Calculated properties

crystal  case  method  remark  result
monoclinic hafnium oxide  ($\mathrm{F_{i}}$ + $\mathrm{Sn_{Hf}}$) complex, charge state -1  r²SCAN  such values missed their lab check  initial-state O 1s binding-energy shift from the perfect crystal (one atom 3.4 Å from the defect's centre) -0.29 eV; initial-state O 1s binding-energy shift from the perfect crystal (one atom 3.6 Å from the defect's centre, the lower in value of 2 sorts there) -0.43 eV; initial-state O 1s binding-energy shift from the perfect crystal (one atom 3.6 Å from the defect's centre, the higher in value of 2 sorts there) 0.08 eV; initial-state O 1s binding-energy shift from the perfect crystal (one atom 4.0 Å from the defect's centre, the lower in value of 2 sorts there) -0.28 eV; initial-state O 1s binding-energy shift from the perfect crystal (one atom 4.0 Å from the defect's centre, the higher in value of 2 sorts there) 0.01 eV; initial-state O 1s binding-energy shift from the perfect crystal (one atom 4.3 Å from the defect's centre) -0.56 eV
(2×1) Si(100) with one chlorine atom chemisorbed on each atom of the surface dimers  etch step (*Si)2(*SiCl)SiCl + HCl(g) → (*Si)2SiCl2 + *SiHCl (HCl breaking the Si-Si dimer bond; biaxially strained by -2%), in-plane cell area of 1.14 nm²  HSE06-D3(BJ)//r²SCAN+rVV10  not checked against measurements  adsorption energy before reaction (negative if bound) -0.17 eV; reaction energy (from the separated reactants to the product) 0.16 eV
methylated amorphous SiO$_2$ with 2.8 Si-CH$_3$/nm² and 1.4 OH/nm² (model of SiOCH)  reaction O-H* + WF6 → O-WF5* + HF, 1.45 nm² slab cell, gas phase at 10 Pa  transition-state theory on ωB97M-V//r²SCAN+rVV10  r2SCAN+rVV10 missed its lab check on sticking probabilities; one patch of a glass that a learned potential made; the slab may have a lower form  log10 of the net rate per site in s⁻¹, ignoring competing reactions (150 °C) -5.8; log10 of the net rate per site in s⁻¹, ignoring competing reactions (250 °C) -4.8; log10 of the net rate per site in s⁻¹, ignoring competing reactions (350 °C) -4.1; log10 of the net rate per site in s⁻¹, ignoring competing reactions (450 °C) -3.5
Mo(110), with half a layer of O in threefold hollows (2×1)  band of the antisymmetric Mo-O stretch of O bonded to three Mo (the higher in wavenumber of 2 such; 8 modes per cell), simulation cell of 1.1 nm²  GGA-PBEsol  such values missed their lab check in r2SCAN+rVV10  harmonic wavenumber (intensity-weighted mean) 445 cm-1
aqueous conversion of [Ca(C4H4O6)(H2O)5] (dodecahedral, singlet, ligand bound by 2 alcohol OH and 1 carboxyl O, protonated at coordinated alcohol O ×2) to [Ca(C4H4O6)(H2O)6] (capped square antiprismatic, singlet, ligand bound by 2 alcohol OH and 1 carboxyl O, protonated at coordinated alcohol O ×2)  balanced by liquid water; ligand, in any protonation state: L-tartrate  ωB97M-V/SMD//B3LYP-D4 with no outer waters  not checked against measurements  standard Gibbs energy change at 25 °C 13.5 kJ/mol
CHNH$_2$(a) → CHNH(a) + H(a) on the Ir(111) facet  -  r²SCAN+rVV10//rev-vdW-DF2  the same calculation in rev-vdW-DF2 missed its lab check  activation barrier from the adsorbed reactant 1.24 eV
one Mn atom on free-standing monolayer 1H-WSe2 with two neighbouring empty Se columns  -  HSE06+rVV10 on r²SCAN+rVV10 geometries  not checked against measurements; assumes that the spin changes freely; leaving the opening costs more  barrier to pass through the sheet from where it lands 1.55 eV; barrier to pass through the sheet from its deepest site 1.79 eV
P4mm BaTiO$_3$(001) slab between two SrO-terminated SrRuO$_3$(001) electrodes held at the same potential  film: 17 cation layers, termination: TiO$_2$, biaxial strain: -3%, electrodes: SrRuO$_3$ (cubic perovskite) strained to the film, model: abrupt single-domain, layer order: interface to interface in the direction of P  r²SCAN+rVV10  not checked against measurements  mean cation Bader charge in cation plane 7 2.28 e; mean cation Bader charge in cation plane 8 1.56 e; mean cation Bader charge in cation plane 9 2.28 e; mean cation Bader charge in cation plane 10 1.56 e; mean cation Bader charge in cation plane 11 2.28 e; mean cation Bader charge in cation plane 12 1.56 e